Crystal & Space group & Case & Functional & Remark & Result \\
\hline
silicon & Fd-3m & Mg_i at the core of the undissociated 60° dislocation, Burgers vector 1/2⟨110⟩, line along ⟨110⟩, glide plane (111), core structure: glide set, with a 5/7 ring and its core atoms paired along the line, one defect per 15.4 Å of line & HSE06 on r²SCAN geometries & the same calculation in r2SCAN missed its lab check & defect–dislocation interaction energy at E$_F$ = E$_g$/2 above the VBM, attraction counted as positive, charge 0 at the core and +2 in bulk 1.34 eV; dislocation binding energy of the defect with charge +2, positive if attractive 1.03 eV; dislocation binding energy of the defect with charge +1, positive if attractive 1.57 eV \\
GaAs & F-43m & interstitial Zn at the Ga core of the Frank partial of vacancy type, Burgers vector 1/3⟨111⟩, line along ⟨110⟩, fault plane (111), lowest core structure found, one defect per 16.0 Å of line & dielectric-dependent r²SCAN hybrid on r²SCAN geometries & the same calculation in r2SCAN missed its lab check in Si & defect–dislocation interaction energy at E$_F$ = E$_g$/2 above the VBM, attraction counted as positive, charge 0 at the core and +2 in bulk 1.48 eV \\